DFT results

formula & system & functional & remark & result \\
\hline
interstitial fluorine at the coincidence boundary between the (110) face of tetragonal WSi2 and the Ti-terminated TiN(111) surface & one solute atom per 0.71 nm², matched at 4:9 surface cells, rotated by 0.2°, TiN strained by 1.2% and 0.4% & r2SCAN & not checked against measurements; an idealized interface, with no sites tried inside the TiN; the conductor would break within itself first & surface segregation energy of an interstitial solute from bulk WSi2 onto the TiN fracture surface (< 0 when bound) -8.50 eV \\
interstitial O at the coincidence interface of tetragonal WSi2(110) with Ta-terminated WC-type TaN(0001) & one solute atom per 0.71 nm², matched at 4:9 surface cells, rotated by 0.2°, TaN strained by 3.1% and 2.3% & r2SCAN & not checked against measurements; an idealized interface, with no sites tried inside the TaN; the host has moments that may be an artifact; the conductor would break within itself first & surface segregation energy of an interstitial solute from bulk WSi2 onto the TaN fracture surface (< 0 when bound) -7.27 eV \\
interfacial fluorine interstitial in coincidence-matched tetragonal WSi2(110)/3C-SiC(111) with the SiC slab terminated by Si & one solute atom per 0.71 nm², matched at 4:9 surface cells, rotated by 0.2°, SiC strained by -1.7% and -2.5% & r2SCAN & not checked against measurements; an idealized interface, with no sites tried inside the SiC & bulk-to-free-surface segregation energy of an interstitial solute, bulk WSi2 to WSi2 fracture surface (negative ⇒ segregation favoured) -7.10 eV \\